Compound	Symmetry	System	Theory	Result
InAl2Ru5	Cmmm	on the lattice of Ni5Al2In	r2SCAN	calculated energy gap 0.0 eV
SnIn4Ni3	P4mm	-	optB88-vdW	volume 19 Å^3/atom
ZnPbSe2	P4/mmm	-	PET-OMat-S (machine-learned potential)	minimum optical phonon frequency ω_min at the Γ point (imaginary modes negative) -103.5 cm^-1
AuPdV2S4	P-31m	-	PBEsol	electronic density of states near the Fermi level (within about 0.4 eV) 0.441 states/eV per atom; energy relative to the P-3m1 ordering 2.170 meV atom⁻¹